tetragonal BaTiO3 [P4mm], -1.2% biaxial strain in the (001) plane / GGA-PBE (remark: doubtful) / static permittivity 302 [lab value: unstrained BaTiO3 (P4mm): static permittivity 1200 (298 K)]
monoclinic Ga3AlP2As2 [Cm, #8], +1.5% uniaxial strain along [001], other dimensions held / GGA-PBE (remark: doubtful) / static permittivity 14
rhombohedral K5CuSb2 [R-3m, #166], +2.4% biaxial strain in the (0001) plane, other dimensions held / GGA-PBEsol (remark: doubtful) / static permittivity 17
trigonal Na2BaMgP2O8 [P-3, #147], -0.75% biaxial strain in the (0001) plane / GGA-PBE / static permittivity 11
trigonal Ga2PAs [P3m1, #156], on the lattice of Al2PAs / GGA-PBEsol (remark: doubtful) / static permittivity 14
HgO [P3221], +1.5% uniaxial strain along [1-100] / PBE+D3(BJ) (remark: doubtful) / static permittivity 12 [lab value: unstrained HgO (yellow, Pnma): static permittivity 9.4 (298 K, at 100 kHz)]
vacancy-ordered double perovskite Cs2TeCl6 [Fm-3m] / r²SCAN / static permittivity 7
Zn3SeTe2 [I-4m2], +1.2% uniaxial strain along [001] / GGA-PBEsol (remark: doubtful) / static permittivity 11